{"formula": "am-Al2O3 with a surface OH concentration of 7.2 per nm²", "case": "surface Al atom (bonded to 4 O, and to O of the adsorbate; 1.8 Å below the adsorbate-free surface's top heavy atom) beside intact adsorbed BuPO3H2, adsorbate coverage of 0.45 per nm²", "xc": "r²SCAN on r²SCAN+rVV10 geometries", "remark": "one small patch, and a learned potential made the glass; the surface is metastable, as it has a lower form", "Bader charge on Al in the ground state [e]": 2.53, "final-state partial charge on Al from Bader analysis, including the charge of the core hole [e]": 2.98}
{"formula": "hydroxylated hexagonal La2O3(0001) (10.0 OH/nm²)", "case": "Al atom (in C2H6AlO; bonded to O and C, and to 2 O of the surface) of the adsorbed product of the step O-AlEt2* + H2O → O-AlEt(OH)* + C2H6 (earlier: AlEt3 monomer binds at O-H and loses Et as C2H6), adsorbate coverage of 0.83 per nm²", "xc": "r²SCAN on r²SCAN+rVV10 geometries", "remark": "one of several forms of this termination; the surface is metastable, as it has a lower form; the product may have lower forms", "Bader charge on Al in the ground state [e]": 2.41}